First-principles data

- monoclinic HfO₂ (P2₁/c), (N_O + Ca_Hf) complex, charge -2, spin 1/2, on the O site with 4 Hf at a mean 2.20 Å, about C1 symmetry, nucleus: O with 3 Hf at 2.04 to 2.17 Å, 2.77 Å from the atom with the most spin: r2SCAN on HSE06 geometries (remark: in a test radical the isotropic part was over 25% off the all-electron value) isotropic hyperfine interaction with the oxygen-17 nucleus -11.1 MHz, anisotropic part b of the ¹⁷O hyperfine interaction (A∥ = a_iso + 2b) -6.25 MHz
- alpha-Al₂O₃, (Zr_Al + N_O) complex, charge +1, spin 1/2, about C1 symmetry, nucleus: O with 4 Al at 1.85 to 2.02 Å, 2.62 Å from the atom with the most spin: HSE06 isotropic hyperfine interaction with the oxygen-17 nucleus -15.4 MHz, anisotropic part b of the ¹⁷O hyperfine interaction (A∥ = a_iso + 2b) -7.76 MHz, oxygen-17 quadrupole coupling constant (QCC) 2.31 MHz, EFG asymmetry parameter η 0.53, spin-up minus spin-down electron count in the atom's Voronoi cell 0.044 electrons, site-projected net spin of s character (PAW sphere) 0.002 electrons